Computed values

According to r²SCAN, the (1 1 0) surface of CaPt4Ga2 intermetallic (I4/mmm) has a surface formation energy of 0.99 J m-2. At the r²SCAN level, the (1 0 1) surface of UPt intermetallic (Cmcm) shows a surface formation energy of 1.20 J m-2. At the r2SCAN+rVV10 level, the (2 1 1) surface of ScHfRu2 intermetallic (Fm-3m) shows a workfunction of 3.71 eV. According to r²SCAN, the (2 1 1) surface of Be8HgCd7Ge16P32 (I-4) has a surface formation energy of 0.81 J m-2.